DFT results

1. θ-Al2O3 [C2/m], vacancy of Al next to interstitial H, charge +1, spin 3/2, on the Al site with 4 O at a mean 1.77 Å, about Cs symmetry, nucleus: O with 3 Al at 1.80 to 1.94 Å, 3.0 Å from the atom with the most spin, mean of 2 alike: PBEsol on HSE06 geometries isotropic ¹⁷O hyperfine coupling a -7.08 MHz, axial ¹⁷O hyperfine coupling b (A∥ = a + 2b) -21.4 MHz, quadrupole coupling eQVzz/h of ¹⁷O -4.64 MHz, net spin on the atom (in its Voronoi cell) 0.405 electrons
2. monoclinic HfO2 [P21/c], Ba on Hf's site next to a vacancy of O, charge +1, spin 1/2, on the O site with 3 Hf at a mean 2.08 Å, about C1 symmetry, nucleus: O with 3 Hf at 2.05 to 2.18 Å and 1 O at 2.31 Å, 2.31 Å from the atom with the most spin: r2SCAN on HSE06 geometries (remark: this charge is never the stable one; in a test radical the isotropic part was over 25% off the all-electron value) isotropic ¹⁷O hyperfine coupling a -48.2 MHz, axial ¹⁷O hyperfine coupling b (A∥ = a + 2b) -40.0 MHz
3. HfZrO4 [Pc, #7], complex formed by Sc substituting for Hf and Ti substituting for Hf, polar orthorhombic phase, Hf and Zr in alternate (001) planes, charge 0, spin 1/2, about C1 symmetry, nucleus: O with 1 Hf at 2.02 Å, 1 Zr at 2.13 Å and 1 Sc at 2.16 Å, 2.71 Å from the atom with the most spin: HSE06 (remark: a lower, rearranged state exists) isotropic ¹⁷O hyperfine coupling a -6.52 MHz, axial ¹⁷O hyperfine coupling b (A∥ = a + 2b) -6.28 MHz, net spin on the atom (in its Voronoi cell) 0.035 electrons, net s spin on the atom (in its PAW sphere) 0.001 electrons, net p spin on the atom (in its PAW sphere) 0.031 electrons
4. monoclinic ZrO2, complex formed by Ga substituting for Zr and N substituting for O, charge +1, spin 1/2, on the O site with 3 Zr at a mean 2.09 Å, about C1 symmetry, nucleus: O with 3 Zr at 2.03 to 2.19 Å, 2.84 Å from the atom with the most spin: HSE06 (remark: this charge is never the stable one) isotropic ¹⁷O hyperfine coupling a -6.38 MHz, axial ¹⁷O hyperfine coupling b (A∥ = a + 2b) -3.24 MHz, quadrupole coupling eQVzz/h of ¹⁷O 0.83 MHz, field-gradient asymmetry η 0.72, net spin on the atom (in its Voronoi cell) 0.018 electrons, net s spin on the atom (in its PAW sphere) 0.001 electrons